Computed values

## In2Se [P-3m1]
HSE06 results
density of states within about 0.2 eV of the Fermi energy: 0.258 states/eV per atom
average Fermi velocity: 8.701 10⁵ m/s